Simulation summary

When tetragonal sodium tetrahydroborate (NaBH₄) [P4₂/nmc] is calculated with hybrid DFT (HSE06), the computed direct band gap is 7.67 eV.